Simulation summary

rhombohedral potassium hexahydroxyplumbate (K2Pb(OH)6) (R-3) by HSE06 -> calculated least direct gap 3.82 eV
trigonal LiGeSbTe3 (P3m1) by HSE06 -> calculated least direct gap 1.19 eV
tetragonal CaTiN2 (I41/amd) by HSE06 -> calculated least direct gap 0.39 eV
trigonal Sc4In2O9 (P-3c1) by HSE06 -> calculated least direct gap 5.43 eV
Cu2ZnSiSe4 (Pmn21) by HSE06 -> calculated least direct gap 1.68 eV, density 5.17 g/cm³, energy above competing phases -15 meV/atom [experimental value: smallest direct gap 2.35 eV (wurtz-stannite, 300 K), density 5.22 g/cm³ (orthorhombic, experimental density)]
tetragonal Cs2K4Co2O5 (P42/mnm) by HSE06 -> calculated least direct gap 3.21 eV
CdZnS2 (P-4m2) by HSE06 -> calculated least direct gap 2.52 eV, density 4.45 g/cm³, energy above competing phases 18 meV/atom
monoclinic BaIn2P2 (P21/m) by r2SCAN+rVV10 -> calculated least direct gap 0.70 eV
monoclinic LaBi2O4Br (P21/c) by HSE06 -> calculated least direct gap 3.40 eV, calculated band gap with spin-orbit coupling 2.91 eV
orthorhombic barium tetraborate (BaB4O7) (Pnma) by HSE06 -> calculated least direct gap 8.54 eV
antiperovskite K3OBr by HSE06 -> calculated least direct gap 2.15 eV
Cu2HgSiSe2S2 (C2) by HSE06 -> calculated least direct gap 1.23 eV, calculated band gap with spin-orbit coupling 1.22 eV
chalcopyrite MgSnAs2 (I-42d) by HSE06 -> calculated least direct gap 1.24 eV, calculated band gap with spin-orbit coupling 1.16 eV
monoclinic Ti2SnO6 (C2/m) by HSE06 -> calculated least direct gap 4.13 eV
monoclinic K2MoF5 (C2/c) by r2SCAN+U -> calculated least direct gap 4.15 eV
hexagonal AgAlSiO4 (P63) by PBE0 -> calculated least direct gap 4.66 eV, calculated band gap with spin-orbit coupling 4.60 eV, density 4.02 g/cm³, energy above competing phases 15 meV/atom